First-principles data

Formula; Space group; System; Method; Remark; Result
OH⁻-induced splitting of the Ti–N bond in the oxidized titanium nitride surface model TiF3-NHTi(OH)3 under aqueous conditions; -; hydrolysis in 1 M etchant with 3 extra explicit solvent waters; LC-ωPBE-D3(BJ)/SMD//B3LYP-D4; "this method missed its lab check; includes the metal's uptake of water; the metal may hold too few waters; forms with a further bridge, which can be much lower, were left out"; "ΔG(separated reactants → reactant complex) at 25 °C -138.5 kJ/mol; ΔG of the product complex vs. separated reactants (25 °C) -187.8 kJ/mol"
glassy In2O3; -; "H atom (neighbours In at 1.88 Å (which has 4 O); nearest O at 2.59 and 2.74 Å) at interstitial H (charge -1; as H on metal; nearest metals In at 1.9 Å, In at 2.7 Å, In at 2.9 Å, In at 3.1 Å and In at 3.2 Å)"; DFT-r2SCAN; "such values missed their lab check, which had only other elements; a learned potential made the glass; usually not the lowest form at this charge"; "²H quadrupole coupling C_Q (eQV_zz/h) 0.035 MHz; asymmetry parameter η of the electric field gradient tensor 0.21"
elemental tantalum; #229; Zn_Ta at the 1/2⟨111⟩ edge dislocation, b = 1/2⟨111⟩, line direction ⟨112⟩, slip plane (110), defect spacing of 8.0 Å along the line; r2SCAN on PBEsol geometries; this method missed its lab check; binding energy to the dislocation (positive = attractive) 0.62 eV
zinc-blende GaP; F-43m; O on P's site next to interstitial H, charge +2, Cs symmetry, local vibrational mode: the 4th highest of 4, in a phonon gap; DFT-r2SCAN; its lab check passed, but had no case like this; "mode frequency (harmonic) 295 1/cm; harmonic vibrational frequency with ¹⁸O substituted for ¹⁶O at the defect O atom 284 1/cm"
aqueous conversion of [WCl(OH)3(H2O)2] (distorted octahedral, triplet) to [WOCl(OH)(H2O)3] (octahedral, singlet); -; balanced with H2O(l); PBE0-D3(BJ)/SMD//B3LYP-D4 with no outer waters; not checked against measurements; standard Gibbs energy difference (products − reactants) at 25 °C 57.2 kJ/mol
F⁻ cleavage of the Si-O bond in Si(CF3)(OH)2-OSiH3, a cluster model of a low-k film or silane monolayer, in aqueous solution; -; 3 added explicit waters, c(etchant) = 1 mol/L, along the associative path; ωB97M-V/SMD//B3LYP-D4; this method missed its lab check; "Gibbs free energy barrier at 25 °C (largest rise from the reactants or any preceding minimum) 82.1 kJ/mol; log10(k_Eyring/s⁻¹) per bond at 25 °C with 1 mol/L etchant -1.6; decimal logarithm of the second-order Eyring rate coefficient per bond in dm³ mol⁻¹ s⁻¹ at 25 °C and infinite dilution 2.6"
Mo(110) (clean); -; "band of the up-and-down vibration of H bonded to three Mo (mixed with the in-plane vibration of H bonded to three Mo; one mode per cell) at the reacting site after the step BH3 → BH2* + H*, lateral cell size 1.1 nm²"; r2SCAN+rVV10; the product may have lower forms; relative contribution of the named vibration to the band 68 %
IrO2; P42/mnm; Ti on Ir's site, rich limits set by the pure elements or spontaneous vacancies, ignoring other compounds; optB86b-vdW on r2SCAN geometries; not checked against measurements; "Ti impurity formation energy in the Ir-rich limit, referenced to bulk Ti -6.44 eV; Ti impurity formation energy in the O-rich limit, referenced to bulk Ti -9.28 eV"
wurtzite GaN; P63mc; Si on Ga's site next to interstitial N, in its lowest form at each charge; DFT-HSE06; not checked against measurements; "E_f(strained) − E_f(unstrained) for q = +1 at EF = E_VBM, hydrostatic ΔV/V0 = -1.5% 135 meV; E_f(strained) − E_f(unstrained) for q = +1 at EF = E_VBM, hydrostatic ΔV/V0 = +1.5% -130 meV; E_form(ε_biax = -2%) − E_form(ε_biax = 0), (001) plane, q = +1, EF = EV 218 meV; E_form(ε_biax = +2%) − E_form(ε_biax = 0), (001) plane, q = +1, EF = EV -102 meV; formation enthalpy change of the defect in charge state +1 with uniaxial loading along [100] to -1% strain, preferred orientation, Fermi energy at the valence-band edge 26 meV; formation enthalpy change of the defect in charge state +1 with uniaxial loading along [100] to +1% strain, preferred orientation, Fermi energy at the valence-band edge -42 meV"
oxygen-vacancy–fluorine complex near the interface of Al2O3-capped In0.5Ga0.5As(110); -; distance to interface 1: 0.3 Å, in the a-Al2O3 that adjoins the (110)-oriented top surface of In0.5Ga0.5As there; DFT-r2SCAN; "one site in one model; includes a wider rearrangement of the stack; not checked against measurements"; "Eb (>0 bound) vs. interstitial F at 5.6 Å in a-Al2O3, EF = E_VBM(In0.5Ga0.5As) -0.45 eV; F binding energy (positive if bound) relative to interstitial F 5.6 Å into amorphous Al2O3, Fermi level at mid-gap of In0.5Ga0.5As -0.64 eV; Eb (>0 bound) vs. interstitial F at 5.6 Å in a-Al2O3, EF = E_CBM(In0.5Ga0.5As) -0.83 eV"
tantalum(IV) carbide; #225; freestanding 0.43-nm-diameter nanowire oriented along the [111] direction, 10 atoms/cell, cell formula Ta5C5, 300 K, I ∥ wire axis; RPBE on rescaled r2SCAN geometries; "not checked against measurements; partly reconstructed from the ideal cut; very sensitive to the Fermi level; run without spin, though it may be magnetic"; "ballistic conductance for a Fermi level shift of -0.2 eV 1.97 G₀; ballistic conductance for a Fermi level shift of -0.1 eV 1.77 G₀; ballistic conductance for a Fermi level shift of +0.1 eV 1.00 G₀; ballistic conductance for a Fermi level shift of +0.2 eV 0.999 G₀"
bixbyite yttrium sesquioxide; -; O–O defect pair (O_i–O_i), charge -2, C1 symmetry, local vibrational mode: the 2nd highest of 4; PBEsol at r2SCAN's lattice; "its lab check passed, but had no case like this; may lie within the host's longitudinal optical band"; mode frequency (harmonic) 622 1/cm
hydroxylated m-ZrO2(001) [7.5 bridging OH nm⁻², 0.9 OH nm⁻² → Cl]; -; reaction OH(surface) + 1/2 Cl2(g) → Cl(surface) + 1/2 O2(g) + 1/2 H2(g), lateral cell area of 1.07 nm²; HSE06//r2SCAN+rVV10; not checked against measurements; mean differential reaction energy over the range from zero to this coverage 1.63 eV
β-Si3N4(0001) with 6.0 NH2 and 6.0 NH per nm²; -; one impact of a neutral 25 eV Ar atom, incident along the normal, on a line that passes 1.55 Å from H 0.1 Å above the top and 0.40 Å from H 0.8 Å below the top, slab at 0 K; r2SCAN molecular dynamics; "not checked against measurements; one trajectory, not a mean"; "Ar kinetic energy after reflection 4.64 eV; ratio of outgoing to incoming kinetic energy for scattered argon 18.6 %; Ar reflection angle (from the surface normal) 15 degrees; θ_scat of reflected Ar (measured from the incident direction) 165 degrees"
4H-carborundum; -; C–Ti defect pair (C_Si–Ti_Si), 4H polytype, charge -1, spin 1/2, on the quasi-cubic site of Si and the quasi-cubic site of Si, about C1 symmetry, nucleus: Ti with 4 C at 2.05 to 2.10 Å, part of the defect and with the most spin; r2SCAN on HSE06 geometries; "transition-metal guests' couplings missed their lab check; the orbital term is left out, and may be large; in a test radical the isotropic part was over 25% off the all-electron value"; A_dip(⁴⁷Ti) (A∥ = A_iso + 2A_dip) -9.28 MHz
ligand exchange Nb(N(CH3)2)5 + Si2H6 → NbH(N(CH3)2)4 + CH3N(CH3)SiH2SiH3 in the gas phase; -; -; PW6B95-D3(BJ)//ωB97X-D3(BJ); not checked against measurements; Δ‡H at 298 K (singlet PES, referenced to separated reactants) 36.7 kJ/mol
titanium trialuminide; #139; (101) surface, relaxed 1×1 D0_22 slab (17.4 Å thick, Al-terminated both sides, cut at a 0.87 Å layer gap), one face, topmost Al atom; DFT-r2SCAN; r2SCAN probably overstates the clean faces' magnetism; "shortest Al-Al distance, lower of its 2 distinct values 2.63 Å; shortest Al-Al distance, higher of its 2 distinct values 2.657 Å; minimum of the 2 distinct atomic moments 0.00 μB; atomic magnetic moment, the higher of its 2 distinct values 0.02 μB"
third TS in the Si-O bond-breaking reaction between HF2⁻(aq) and the SiO2 model cluster Si(OSiH3)(OH)2-OSiH3; -; "2 further explicit waters, etchant at 1 mol/L, associative path; at this point: Si-O breaks"; ωB97M-V/SMD//B3LYP-D4; -; "WBI(Si–O_leaving) 0.24; IAO charge on the central Si atom 1.93 e; partial charge on the leaving oxygen from intrinsic atomic orbital analysis -0.88 e"
crystalline InGaZnO4 (R3m) containing 7.7×10²⁰ cm⁻³ of substitutional W on 6.25% of the Zn positions; -; Ga and Zn in different layers, q = 0 dopant with periodic images, r2SCAN lattice of the undoped host, site point group 3m, no SOC; TASK on r2SCAN geometries; not checked against measurements; "relative band velocity at EF (doped/undoped, with the dopant-array band-folding correction) 1; spectral weight of the unfolded band at the Fermi surface 97 %; projection of the band onto W atoms at the Fermi surface 1.1 %; wavefunction weight of the undoped band on the replaced atom at kF 0.5 %"
solution-phase oxidation of the Ge-Ge linkage of Ge(OH)3-GeH3 (a molecular cluster representing germanium) by H2O2 together with HCl in water; -; nonconcerted oxidation, 3 additional explicit H₂O, 1 M preformed etchant complex; PBE0-D3(BJ)/SMD//B3LYP-D4; this method missed its lab check; "ΔG(separated reactants → reactant complex) at 25 °C 10.8 kJ/mol; Gibbs free energy change from the isolated reactants to the first transition state, where the germanium–chlorine bond forms and the germanium–germanium bond breaks, at 25 °C 52.6 kJ/mol; ΔG(intermediate) vs. separated reactants (bond broken, site left vacant, 25 °C) 42.2 kJ/mol; Gibbs energy of the second transition state relative to the separated reactants (2 Ge-O bonds form, Ge-Cl breaks and O-O breaks, 25 °C) 112.5 kJ/mol; ΔG of the product complex vs. separated reactants (25 °C) -350.6 kJ/mol"
a-InGaZnO4 (6.9 OH/nm²); -; "Cl atom (in ClH2OSi; bonded to Si; accepting an H bond from O) of the adsorbed product of the step O-SiHCl2* + H2O → O-SiHCl(OH)* + HCl (earlier: SiHCl3 binds at O-H and loses Cl as HCl), adsorbate coverage of 0.86 per nm²"; r2SCAN ΔSCF on r2SCAN+rVV10 geometries; "its lab check passed, but had no case like this; one small patch, and a learned potential made the glass; the surface is metastable, as it has a lower form; the product may have lower forms"; binding energy Eb of the chlorine 2p3/2 level with respect to the vacuum level of the surface without adsorbates (calibrated to one measured line) 204.43 eV
hafnium zirconate; #7; Si–vacancy defect pair (Si_Hf–V_O), O site, 2 Hf + 1 Zr neighbours at a mean 2.11 Å, net moment 0 μB at charge 0 and 1 μB at charge -1, metastable form at charge 0; DFT-r2SCAN; such energies were too low in their lab check; vertical photoionization energy for electron emission from charge state -1 1.68 eV
RuO4 bound to hydroxylated monoclinic HfO2(001), areal density of bridging OH 7.6/nm²; -; molecular adsorption, coverage 0.95 nm⁻²; RPA+rSE@PBEsol//r2SCAN+rVV10; not checked against measurements; E_slab+ads − E_slab − E_ads,free -0.84 eV
the reaction Ti(CH3)2Cp2* → Ti(CH3)Cp2* + CH3* on Si-terminated C54-TiSi2(111) precovered with 2.8 (Cp) per nm²; -; 1.82 nm² cell; harmonic transition-state theory on optB88-vdW//rev-vdW-DF2; "the same calculation in rev-vdW-DF2 missed its lab check on clean surfaces' barriers; any barrier to entering the layer is left out; no saddle, and the path may rise further; may be too fast, as any rise to the separated fragments isn't counted"; log10 of the unblocked reaction probability per gas-surface encounter at 300 °C (no blocking by the layer) 0.0
α-cristobalite SiO2(101) with a single-silanol surface concentration of 4.9 × 10¹⁴ cm⁻²; -; "reaction O-GaMe2* + glycol → O-GaMe(OCH2CH2OH)* + CH4 (co-reactant's ligand exchange; following O-H* + GaMe3 → O-GaMe2* + CH4; the grafted Ga is bonded to one O and one OH of the surface), periodic cell with a 1.63 nm² cross section"; transition-state theory on HSE06-D3(BJ)//r2SCAN+rVV10 with a ωB97M-V cluster correction; r2SCAN+rVV10 missed its lab check on barriers; "log10(k/s⁻¹) from the adsorbed state at 100 °C -6.0; log10(k/s⁻¹) from the adsorbed state at 200 °C -2.2; log10(k/s⁻¹) from the adsorbed state at 300 °C 0.3; log10(k/s⁻¹) from the adsorbed state at 400 °C 2.1"
C; Fd-3m; Mg on C's site next to interstitial C, charge -2, C1 but nearly Cs symmetry, further mode above the host's phonon bands: the 3rd highest of 5 calculated, largest on a C with 4 C as neighbours; DFT-r2SCAN; the defect has a further local mode, which wasn't calculated; mode frequency (harmonic) 1449 1/cm
wet-etch step in which aqueous F⁻ breaks the Ga-N bond of the GaN cluster model Ga(NH2)2(NH3)-NHGa(NH2)2(NH3); -; 3 extra explicit H2O, [etchant] = 1 M, incoming ligand coordinates to the metal first; PBE0-D3(BJ)/SMD//B3LYP-D4; "this method missed its lab check; the change with temperature is unreliable; the metal has fewer neighbors than in many solids, so may react far more easily than its film; the metal may hold too few waters; ωB97M-V's barriers on metals are below measured ones; forms with a further bridge, which can be much lower, were left out"; log10(k_Eyring/s⁻¹) per bond at 80 °C with 1 mol/L etchant 4.0
aluminium nitride; -; Mn incorporated on the Al sublattice, M_tot = 2 μ_B at q = +2, M_tot = 3 μ_B at q = +1; DFT-r2SCAN; "the carrier changes its orbital on the way; such barriers missed their lab check, and real ones can be far lower"; "hole capture barrier Eb (classical, CCD, initial charge state q = +1) 0.01 eV; Marcus barrier for hole capture in charge state +1 0.01 eV"
Be-doped wurtzite ZnO with Be on 8.33% of cation sites; -; (0001) film under -1% biaxial strain, one quasirandom Zn44Be4O48 supercell, lowest of the unconstrained polarization-reversal paths found, 48 f.u. reversed; DFT (LDA); not checked against measurements; barrier height for polarization switching 68.0 meV per formula unit
silicon carbodiimide nitride; #41; Ru interstitial, atoms exchanged with reservoirs of the pure elements; r2SCAN with HSE06 band edges; "a lower state may be missing; not checked against measurements"; "energy of defect formation with the Fermi level at the gap centre 3.63 eV; thermodynamically stable charge state at EF = E_VBM + Eg/2 0.00 e"
magnesium zinc selenide (MgZnSe2); #115; Ta incorporated on the Zn sublattice, ordered structure, atoms exchanged with the bulk elements; r2SCAN+rVV10 with HSE06 band edges; not checked against measurements; "energy of defect formation with the Fermi level at the gap centre 2.27 eV; thermodynamically stable charge state at EF = E_VBM + Eg/2 1 e"
iridium; #225; freestanding 2.15-nm-diameter nanowire oriented along the [110] direction, 69 atoms per unit cell; DFT-r2SCAN; -; "average relaxation-induced bond strain with respect to the ideal as-cut geometry -0.8 %; maximum transverse internuclear separation d_max in the wire 21.4 Å"